Relaxed structures from a DFT study of these cases:
- W on Ga's site with added H near the interface of amorphous SiO2 on β-Ga2O3(-201)
- W on Ga's site near the interface of amorphous SiO2 on β-Ga2O3(-201)

They can include metastable forms and reference structures, such as a clean host or a free molecule. Learned potentials proposed many of the starting structures, and made any amorphous part.

A periodic cell (Ga59O156Si33W, net moment 3 μB), relaxed in r2SCAN:
249
Lattice="10.5862 0 0 0.3246 10.5813 0 0 0 27.0751" pbc="T T T"
Ga 4.089 6.837 0.299
Ga 7.985 0.595 0.371
Ga 10.251 2.892 0.646
Ga 1.751 4.761 0.692
O 9.773 1.108 0.837
O 3.504 5.165 0.839
O 5.813 7.176 0.898
O 8.038 9.395 0.888
O 1.415 3.026 1.12
O 8.961 6.548 1.055
O 2.062 0.323 1.22
Ga 6.366 8.842 1.325
O 10.758 8.883 1.262
O 6.926 1.642 1.403
O 3.025 7.999 1.379
O 4.101 2.378 1.475
O 6.28 4.478 1.455
O 5.122 10.112 1.519
O 9.052 3.868 1.567
O 0.822 5.979 1.685
Ga 4.544 4.088 2.215
Ga 0.143 0.075 2.277
Ga 5.303 1.211 2.338
Ga 7.427 3.237 2.301
Ga 6.569 6.106 2.327
Ga 9.026 8.45 2.262
Ga 2.462 2.092 2.409
Ga 1.471 7.544 2.429
Ga 3.516 9.605 2.419
Ga 9.678 5.463 2.54
O 7.192 7.995 2.972
O 0.776 1.52 3.313
O 1.699 9.31 3.326
O 9.514 10.046 3.253
O 2.965 3.68 3.401
O 7.939 5.312 3.448
O 5.067 5.675 3.389
O 10.03 7.282 3.417
O 3.475 0.74 3.458
O 5.767 2.871 3.45
O 6.353 0.091 3.628
O 8.518 2.27 3.641
O 10.703 4.377 3.724
O 4.531 8.532 3.673
O 2.31 6.534 3.79
Ga 8.022 0.596 4.159
Ga 10.211 2.681 4.194
Ga 1.826 4.818 4.233
Ga 4.036 6.869 4.271
Ga 6.189 9.036 4.262
Ga 1.527 9.414 5.219
Ga 3.394 0.928 5.304
Ga 5.568 3.08 5.257
Ga 7.747 5.226 5.292
Ga 9.914 7.315 5.286
O 7.26 3.549 5.849
O 3.198 9.83 5.845
O 5.075 1.405 5.868
O 9.435 5.648 5.897
O 1.006 7.767 5.854
O 0.031 0.026 5.993
O 7.87 0.704 6.033
O 6.559 6.421 6.017
O 8.7 8.503 5.986
O 2.23 2.143 6.055
O 10.064 2.816 6.061
O 4.415 4.259 6.071
O 1.637 4.921 6.092
O 3.833 7.033 6.111
O 5.999 9.16 6.082
Ga 8.28 2.459 7.048
Ga 9.368 10.029 7.024
Ga 6.079 0.346 7.106
Ga 0.675 1.555 7.056
Ga 2.861 3.671 7.095
Ga 10.473 4.553 7.116
Ga 5.031 5.793 7.104
Ga 2.046 6.669 7.081
Ga 7.181 7.918 7.109
Ga 4.214 8.792 7.125
O 9.487 1.214 8.04
O 6.763 1.864 8.143
O 1.074 3.311 8.133
O 3.223 5.407 8.086
O 5.439 7.545 8.105
O 2.659 8.194 8.117
O 7.601 9.671 8.075
O 4.83 10.352 8.1
O 8.92 3.943 8.18
O 0.498 6.093 8.152
O 1.675 0.487 8.305
O 6.1 4.712 8.293
O 8.223 6.819 8.322
O 10.38 8.943 8.258
O 3.889 2.612 8.352
Ga 1.485 9.393 8.847
Ga 5.576 3.055 8.909
Ga 7.755 5.152 8.941
Ga 9.903 7.287 8.889
Ga 3.356 0.942 8.954
Ga 9.337 1.371 9.866
Ga 3.034 5.529 9.932
Ga 7.412 9.853 9.943
Ga 0.923 3.425 10.004
Ga 5.257 7.624 9.979
O 4.753 5.897 10.344
O 6.982 8.124 10.433
O 9.142 10.288 10.377
O 0.394 1.775 10.567
O 2.594 3.873 10.595
O 5.9 0.388 10.728
O 4.173 8.879 10.696
O 1.29 9.429 10.69
O 3.11 1.135 10.765
O 5.595 3.218 10.768
O 10.332 4.61 10.848
O 7.607 5.239 10.838
O 1.958 6.777 10.755
O 9.737 7.368 10.771
O 8.315 2.352 11.142
Ga 10.195 9.237 11.627
Ga 5.656 4.87 11.722
Ga 0.451 6.173 11.719
Ga 2.65 8.374 11.719
Ga 1.482 0.697 11.883
Ga 6.376 1.835 11.888
Ga 8.776 4.099 11.907
W 7.886 7.141 11.929
Ga 4.658 10.437 11.943
Ga 3.493 2.781 11.988
O 6.03 6.561 12.37
O 8.585 8.914 12.52
O 10.394 0.192 12.658
O 4.727 1.589 12.747
O 2.928 9.998 12.677
Ga 9.115 1.43 12.82
O 4.161 4.395 12.812
O 1.91 2.288 12.929
O 0.626 7.853 12.859
O 1.403 5.129 12.998
O 9.148 5.792 12.977
O 3.527 7.309 13.041
O 7.434 0.923 13.175
O 6.963 3.78 13.158
O 5.734 9.386 13.166
O 9.684 3.097 13.299
Ga 3.071 5.659 13.571
Ga 5.27 7.694 13.65
Ga 0.827 3.518 13.733
Ga 7.459 9.743 13.836
O 7.463 7.363 14.027
Si 8.588 6.31 14.482
Si 0.561 7.867 14.492
Si 7.003 3.788 14.813
O 0.894 9.357 14.967
O 1.668 6.83 15.061
O 9.793 7.18 15.128
O 7.978 5.042 15.267
O 0.748 4.176 15.446
O 4.919 7.248 15.366
O 7.603 2.433 15.476
O 5.527 3.98 15.496
O 9.295 0.376 15.644
O 3.167 5.141 15.647
Si 1.53 5.469 15.959
Si 0.513 10.421 16.116
O 1.196 1.105 16.322
Si 8.111 1.216 16.398
O 3.259 2.778 16.434
Si 4.207 4.081 16.404
Si 4.909 8.03 16.737
O 3.962 9.371 16.824
O 6.866 0.353 16.978
O 6.445 8.457 17.119
Si 2.163 1.976 17.316
O 0.989 5.907 17.39
O 0.522 9.521 17.451
O 8.924 1.734 17.689
O 4.514 4.563 17.927
O 4.285 7.129 17.951
Si 6.787 9.749 18.029
O 3.089 1.036 18.228
O 8.083 4.133 18.184
O 1.325 2.914 18.346
Si 3.85 10.08 18.294
O 9.169 6.403 18.698
Si 4.892 5.904 18.798
O 6.494 6.134 18.82
Si 0.203 6.246 18.769
Si 8.446 2.714 18.857
Si 1.022 9.181 18.949
O 5.392 10.044 18.859
O 8.034 9.471 19.034
Si 7.916 5.456 19.104
O 2.614 9.414 19.13
O 0.779 7.633 19.315
O 7.08 2.174 19.554
Si 0.628 3.416 19.733
O 0.56 5.031 19.754
O 9.714 2.818 19.852
O 10.589 10.075 19.856
O 4.306 5.901 20.308
Si 9.037 9.774 20.279
O 7.921 4.967 20.645
Si 6.959 1.536 21.05
O 8.13 0.439 21.104
O 1.402 3.017 21.07
O 5.511 0.857 21.285
O 9.12 8.534 21.319
O 3.325 10.275 21.724
Si 4.395 5.585 21.916
Si 7.308 4.341 22.015
O 7.336 2.722 22.077
O 5.741 4.717 22.138
Si 4.152 0.805 22.164
O 3.567 2.292 22.167
Si 2.352 3.322 22.337
O 3.035 4.786 22.314
O 0.894 8.779 22.551
Si 9.833 8.647 22.778
Si 2.172 9.773 22.82
O 4.512 6.868 22.905
O 8.268 4.908 23.174
O 1.197 0.583 23.292
O 9.287 10.005 23.494
O 9.318 7.34 23.588
O 4.559 0.507 23.7
O 1.494 3.09 23.72
O 3.071 9.182 24.022
Si 8.262 6.212 24.133
O 6.722 6.624 24.239
Si 0.936 1.717 24.391
Si 5.213 7.171 24.372
O 5.533 8.751 24.645
Si 4.41 9.883 24.649
O 9.942 1.602 24.74
Si 9.004 0.247 24.887
O 7.682 0.732 25.648
O 8.699 5.793 25.614
O 4.27 6.669 25.57
O 1.686 1.416 25.809
O 9.922 9.697 25.907
O 4.085 10.45 26.131
O 0.224 7.222 26.3
O 1.799 9.365 26.321
Si 2.26 0.154 26.667
O 10.701 4.628 26.707
Si 0.366 8.773 26.688
Si 9.779 6.036 26.768

A periodic cell (Ga59O156Si33W, charge +3), relaxed in HSE06:
249
Lattice="10.5862 0 0 0.3246 10.5813 0 0 0 27.0751" pbc="T T T"
Ga 8.004 0.591 0.347
Ga 4.109 6.811 0.287
Ga 10.268 2.898 0.626
Ga 1.762 4.761 0.678
O 9.776 1.123 0.847
O 3.509 5.164 0.875
O 5.818 7.165 0.916
O 8.059 9.4 0.897
O 1.417 3.042 1.149
O 8.995 6.547 1.06
O 2.07 0.336 1.219
Ga 6.387 8.831 1.262
O 10.776 8.889 1.267
O 6.963 1.626 1.422
O 3.048 7.985 1.386
O 4.121 2.382 1.492
O 6.299 4.481 1.483
O 5.152 10.098 1.531
O 9.091 3.849 1.608
O 0.853 5.952 1.727
Ga 4.56 4.089 2.212
Ga 0.148 0.085 2.257
Ga 5.327 1.211 2.309
Ga 7.448 3.23 2.282
Ga 6.58 6.111 2.339
Ga 9.042 8.453 2.254
Ga 2.476 2.093 2.401
Ga 1.488 7.545 2.405
Ga 3.52 9.608 2.378
Ga 9.705 5.456 2.525
O 7.196 8.008 2.969
O 0.787 1.512 3.328
O 1.707 9.303 3.328
O 9.528 10.052 3.262
O 2.987 3.667 3.43
O 5.087 5.679 3.417
O 10.041 7.286 3.421
O 3.476 0.737 3.454
O 5.794 2.875 3.459
O 7.968 5.338 3.458
O 6.344 0.132 3.669
O 8.515 2.297 3.699
O 4.501 8.56 3.698
O 10.695 4.398 3.798
O 2.294 6.553 3.828
Ga 8.033 0.604 4.133
Ga 10.229 2.678 4.178
Ga 1.841 4.82 4.211
Ga 4.029 6.882 4.231
Ga 6.176 9.057 4.199
Ga 5.614 3.061 5.247
Ga 1.556 9.393 5.195
Ga 3.411 0.927 5.274
Ga 7.806 5.184 5.269
Ga 9.964 7.288 5.263
O 5.076 1.411 5.897
O 7.28 3.548 5.926
O 1.026 7.769 5.911
O 3.203 9.846 5.876
O 7.902 0.688 6.049
O 9.459 5.652 5.96
O 8.771 8.479 6.017
O 0.411 10.579 6.048
O 2.279 2.112 6.126
O 10.11 2.776 6.086
O 4.47 4.217 6.122
O 1.7 4.898 6.116
O 6.627 6.36 6.071
O 3.865 7.014 6.107
O 6.026 9.14 6.054
Ga 7.222 7.913 7.023
Ga 9.422 10.018 7.001
Ga 6.1 0.343 7.064
Ga 0.713 1.527 7.074
Ga 8.329 2.406 7.054
Ga 2.915 3.644 7.102
Ga 10.548 4.507 7.075
Ga 5.064 5.77 7.055
Ga 2.105 6.647 7.072
Ga 4.242 8.793 7.068
O 7.61 9.644 8.049
O 9.497 1.179 8.117
O 3.292 5.403 8.139
O 5.462 7.535 8.077
O 2.722 8.173 8.146
O 4.879 10.326 8.131
O 6.783 1.836 8.184
O 1.109 3.294 8.181
O 8.99 3.91 8.18
O 0.565 6.041 8.177
O 8.234 6.863 8.338
O 10.399 8.951 8.311
O 1.695 0.486 8.372
O 3.915 2.623 8.432
O 6.082 4.75 8.385
Ga 7.804 5.141 8.716
Ga 9.96 7.255 8.77
Ga 1.527 9.373 8.827
Ga 3.39 0.933 8.942
Ga 5.619 3.053 8.925
Ga 7.405 9.867 9.836
Ga 5.143 7.637 9.855
Ga 9.324 1.298 9.954
Ga 0.94 3.375 10.024
Ga 3.106 5.478 9.963
O 6.957 8.055 10.407
O 9.101 10.2 10.448
O 0.372 1.754 10.637
O 4.79 5.963 10.552
O 2.587 3.871 10.674
O 7.821 5.328 10.728
O 9.732 7.238 10.716
O 4.194 8.881 10.714
O 1.296 9.378 10.692
O 5.958 0.283 10.818
O 3.136 1.125 10.791
O 5.641 3.257 10.812
O 2.016 6.744 10.788
O 10.335 4.512 11.037
O 8.178 2.315 11.094
W 7.89 6.985 11.608
Ga 10.231 9.196 11.607
Ga 0.529 6.129 11.706
Ga 2.678 8.358 11.715
Ga 1.452 0.691 11.906
Ga 6.457 1.778 11.855
Ga 8.798 3.843 11.944
Ga 5.595 4.822 11.864
Ga 4.615 10.473 11.916
Ga 3.5 2.756 12.033
O 8.505 8.607 12.389
O 6.342 6.581 12.538
O 10.357 0.117 12.68
O 4.813 1.594 12.733
O 2.913 9.981 12.673
O 4.135 4.389 12.908
O 0.569 7.854 12.853
O 1.914 2.265 12.969
O 1.391 5.136 13.048
O 3.609 7.249 13.021
O 7.015 3.88 13.148
O 8.848 6.117 13.058
O 5.631 9.396 13.177
O 7.505 0.7 13.34
O 9.686 2.972 13.392
Ga 9.238 1.2 13.571
Ga 7.374 9.546 13.594
Ga 3.04 5.671 13.684
Ga 0.842 3.512 13.773
Ga 5.194 7.767 13.819
Si 0.53 7.931 14.498
Si 8.378 6.682 14.592
O 7.313 7.915 14.551
Si 6.976 3.958 14.836
O 1.598 6.856 15.046
O 0.867 9.431 14.96
O 9.726 7.373 15.141
O 7.78 5.331 15.246
O 7.633 2.594 15.449
O 9.337 0.601 15.496
O 5.485 4.06 15.465
O 0.714 4.2 15.456
O 4.796 7.255 15.472
O 3.107 5.195 15.651
Si 1.46 5.506 15.985
Si 0.557 10.516 16.117
O 1.209 1.203 16.286
Si 8.095 1.363 16.4
O 3.258 2.847 16.404
Si 4.184 4.156 16.42
O 6.93 0.344 16.836
Si 4.852 8.073 16.838
O 3.91 9.412 16.849
O 6.393 8.52 17.132
Si 2.166 2.074 17.319
O 0.899 5.972 17.378
O 0.445 9.664 17.445
O 8.936 1.808 17.666
O 4.49 4.643 17.92
Si 6.782 9.822 18.006
O 4.255 7.196 18.061
O 3.087 1.127 18.204
O 8.085 4.174 18.197
O 1.33 3.016 18.324
Si 3.825 10.172 18.3
O 9.133 6.449 18.738
O 6.473 6.158 18.827
Si 10.749 6.316 18.794
O 5.39 10.176 18.798
Si 8.47 2.769 18.887
Si 4.874 5.944 18.866
Si 0.972 9.283 18.954
O 8.02 9.56 19.002
Si 7.891 5.486 19.14
O 2.559 9.538 19.107
O 0.751 7.725 19.25
O 7.119 2.171 19.54
Si 0.659 3.495 19.747
O 9.756 2.866 19.839
O 0.572 5.108 19.756
O 10.532 10.155 19.85
Si 8.994 9.809 20.297
O 4.295 5.894 20.358
O 7.886 4.968 20.659
O 8.051 0.431 21.142
Si 6.921 1.563 21.051
O 1.456 3.081 21.052
O 5.446 0.942 21.226
O 9.126 8.547 21.292
O 3.307 10.31 21.722
Si 7.287 4.354 22.047
Si 4.386 5.599 21.978
O 7.317 2.739 22.069
Si 4.138 0.827 22.177
O 5.729 4.73 22.181
O 3.534 2.3 22.275
Si 2.338 3.353 22.382
O 3.028 4.811 22.377
O 0.9 8.802 22.525
Si 9.845 8.643 22.758
Si 2.171 9.794 22.825
O 4.524 6.896 22.935
O 8.265 4.913 23.186
O 1.193 0.594 23.315
O 9.283 9.981 23.49
O 9.347 7.326 23.551
O 4.637 0.449 23.66
O 1.42 3.116 23.718
O 3.077 9.206 24.018
Si 8.278 6.23 24.123
O 6.751 6.677 24.234
Si 0.89 1.735 24.389
Si 5.229 7.171 24.403
O 9.898 1.599 24.721
Si 4.414 9.897 24.654
O 5.499 8.738 24.769
Si 8.988 0.232 24.871
O 7.667 0.702 25.642
O 8.717 5.822 25.608
O 4.299 6.596 25.578
O 1.614 1.454 25.831
O 9.929 9.707 25.912
O 4.064 10.543 26.101
O 0.254 7.229 26.321
O 1.811 9.385 26.333
Si 2.242 0.197 26.65
O 10.707 4.636 26.721
Si 0.38 8.786 26.683
Si 9.793 6.05 26.756

A periodic cell (Ga59O156Si33W, charge +2, net moment 1 μB), relaxed in HSE06:
249
Lattice="10.5862 0 0 0.3246 10.5813 0 0 0 27.0751" pbc="T T T"
Ga 4.104 6.824 0.298
Ga 7.997 0.595 0.36
Ga 10.259 2.9 0.649
Ga 1.753 4.766 0.691
O 9.772 1.122 0.853
O 3.503 5.169 0.863
O 5.815 7.172 0.923
O 8.05 9.403 0.906
O 1.417 3.038 1.139
O 8.978 6.544 1.065
O 2.069 0.331 1.223
Ga 6.38 8.836 1.298
O 10.766 8.89 1.276
O 6.95 1.633 1.421
O 3.041 7.992 1.394
O 4.115 2.384 1.496
O 6.292 4.481 1.487
O 5.143 10.105 1.542
O 9.076 3.857 1.611
O 0.839 5.965 1.725
Ga 4.552 4.093 2.218
Ga 0.142 0.085 2.274
Ga 5.32 1.215 2.326
Ga 7.438 3.231 2.299
Ga 6.575 6.11 2.348
Ga 9.034 8.46 2.272
Ga 2.47 2.097 2.407
Ga 1.484 7.548 2.421
Ga 3.516 9.612 2.401
Ga 9.691 5.462 2.541
O 7.192 8.011 2.981
O 0.779 1.522 3.325
O 1.699 9.309 3.337
O 9.521 10.054 3.273
O 2.974 3.678 3.418
O 5.074 5.683 3.411
O 10.029 7.288 3.431
O 3.468 0.743 3.463
O 5.785 2.874 3.465
O 7.955 5.337 3.472
O 6.348 0.123 3.666
O 8.516 2.289 3.692
O 4.508 8.555 3.7
O 10.695 4.393 3.786
O 2.297 6.55 3.823
Ga 8.028 0.606 4.159
Ga 10.222 2.681 4.199
Ga 1.834 4.821 4.226
Ga 6.175 9.057 4.228
Ga 4.029 6.881 4.251
Ga 1.541 9.404 5.214
Ga 3.398 0.933 5.291
Ga 5.601 3.063 5.26
Ga 7.789 5.192 5.294
Ga 9.948 7.296 5.28
O 5.072 1.405 5.89
O 7.275 3.54 5.913
O 1.022 7.769 5.898
O 3.2 9.844 5.87
O 0.067 0.01 6.049
O 9.451 5.652 5.953
O 8.754 8.476 6.044
O 7.891 0.69 6.061
O 2.255 2.121 6.114
O 10.092 2.788 6.093
O 4.451 4.226 6.109
O 1.684 4.903 6.113
O 6.607 6.373 6.073
O 3.861 7.019 6.114
O 6.023 9.145 6.071
Ga 9.408 10.026 7.03
Ga 6.09 0.344 7.08
Ga 0.696 1.539 7.095
Ga 8.31 2.423 7.081
Ga 2.897 3.65 7.108
Ga 10.523 4.516 7.096
Ga 5.056 5.765 7.081
Ga 2.094 6.652 7.076
Ga 7.209 7.904 7.07
Ga 4.234 8.796 7.082
O 9.489 1.196 8.124
O 3.278 5.406 8.124
O 5.457 7.549 8.089
O 2.708 8.18 8.14
O 7.604 9.652 8.071
O 4.866 10.332 8.131
O 6.765 1.838 8.187
O 1.095 3.304 8.179
O 8.964 3.925 8.191
O 0.551 6.052 8.164
O 10.4 8.946 8.303
O 1.693 0.482 8.363
O 3.901 2.611 8.406
O 6.079 4.722 8.37
O 8.213 6.837 8.387
Ga 9.946 7.257 8.786
Ga 5.591 3.042 8.947
Ga 7.779 5.118 8.853
Ga 1.52 9.376 8.85
Ga 3.379 0.932 8.962
Ga 5.137 7.688 9.876
Ga 7.408 9.924 9.862
Ga 9.324 1.343 9.975
Ga 0.935 3.412 10.034
Ga 3.097 5.513 9.956
O 6.929 8.13 10.45
O 9.118 10.236 10.433
O 4.781 5.999 10.489
O 0.39 1.777 10.624
O 2.59 3.899 10.649
O 9.768 7.277 10.707
O 4.168 8.932 10.707
O 1.304 9.412 10.703
O 5.963 0.339 10.837
O 3.152 1.152 10.797
O 5.558 3.239 10.822
O 7.665 5.211 10.803
O 2.012 6.776 10.771
O 10.328 4.551 11.012
O 8.181 2.343 11.107
W 7.934 7.051 11.57
Ga 10.243 9.245 11.622
Ga 0.533 6.154 11.706
Ga 2.676 8.384 11.747
Ga 5.665 4.886 11.786
Ga 1.481 0.736 11.915
Ga 6.465 1.825 11.923
Ga 8.757 3.921 11.947
Ga 3.561 2.792 12
Ga 4.636 10.486 11.958
O 8.608 8.665 12.439
O 6.324 6.517 12.559
O 10.384 0.169 12.687
O 2.92 10.016 12.69
O 4.81 1.597 12.774
O 0.63 7.863 12.847
O 1.951 2.311 12.946
O 4.186 4.421 12.856
O 1.413 5.163 13.041
O 8.889 6.066 13
O 3.621 7.276 13.014
O 7.018 3.767 13.162
O 5.667 9.371 13.164
O 7.508 0.719 13.366
O 9.696 3.01 13.373
Ga 9.234 1.246 13.542
Ga 3.086 5.675 13.635
Ga 7.412 9.536 13.575
Ga 0.853 3.535 13.741
Ga 5.301 7.678 13.748
Si 8.394 6.639 14.517
Si 0.545 7.912 14.485
O 7.342 7.884 14.525
Si 6.981 3.92 14.823
O 0.856 9.417 14.953
O 1.627 6.87 15.065
O 9.746 7.313 15.096
O 7.789 5.298 15.198
O 0.73 4.199 15.439
O 4.826 7.242 15.426
O 9.343 0.593 15.498
O 7.647 2.581 15.485
O 5.495 4.025 15.472
O 3.128 5.18 15.629
Si 1.485 5.501 15.96
Si 0.552 10.502 16.102
O 1.213 1.182 16.287
Si 8.105 1.337 16.401
O 3.254 2.838 16.415
Si 4.188 4.142 16.406
O 6.936 0.322 16.841
Si 4.867 8.053 16.786
O 3.927 9.397 16.823
O 6.404 8.497 17.121
Si 2.167 2.051 17.316
O 0.931 5.937 17.373
O 0.443 9.648 17.436
O 8.932 1.766 17.687
O 4.494 4.629 17.912
O 4.267 7.184 18.022
Si 6.785 9.795 17.996
O 3.091 1.099 18.197
O 8.079 4.15 18.188
O 1.324 2.975 18.336
Si 3.834 10.143 18.275
O 9.143 6.423 18.712
Si 4.878 5.938 18.838
O 6.479 6.145 18.822
Si 10.761 6.29 18.768
O 5.393 10.15 18.792
Si 8.459 2.746 18.883
Si 0.979 9.258 18.933
O 8.02 9.54 19.006
Si 7.897 5.468 19.121
O 2.568 9.505 19.086
O 0.749 7.702 19.237
O 7.103 2.166 19.546
Si 0.645 3.475 19.742
O 0.568 5.088 19.747
O 9.74 2.855 19.843
O 10.546 10.126 19.845
O 4.298 5.9 20.337
Si 9.004 9.798 20.287
O 7.899 4.961 20.647
O 8.082 0.436 21.129
Si 6.933 1.549 21.054
O 1.423 3.072 21.064
O 5.473 0.896 21.254
O 9.12 8.546 21.3
O 3.315 10.286 21.72
Si 7.294 4.349 22.031
Si 4.391 5.595 21.952
O 7.317 2.733 22.07
Si 4.137 0.815 22.167
O 3.541 2.295 22.201
O 5.735 4.728 22.158
Si 2.344 3.342 22.363
O 3.035 4.8 22.353
O 0.894 8.793 22.531
Si 9.838 8.644 22.763
Si 2.169 9.783 22.82
O 4.521 6.883 22.924
O 8.263 4.912 23.178
O 1.197 0.59 23.296
O 9.285 9.985 23.498
O 9.335 7.329 23.559
O 4.582 0.487 23.681
O 1.461 3.1 23.722
O 3.067 9.197 24.022
Si 8.272 6.222 24.126
O 6.742 6.658 24.238
Si 0.915 1.721 24.387
Si 5.226 7.176 24.388
Si 4.406 9.893 24.649
O 9.923 1.594 24.726
O 5.515 8.752 24.696
Si 8.998 0.237 24.88
O 7.68 0.718 25.648
O 8.713 5.812 25.608
O 4.295 6.641 25.581
O 1.649 1.427 25.818
O 9.927 9.707 25.92
O 4.073 10.491 26.119
O 0.235 7.228 26.325
O 1.804 9.37 26.34
Si 2.25 0.172 26.661
O 10.698 4.636 26.729
Si 0.37 8.781 26.696
Si 9.781 6.045 26.767
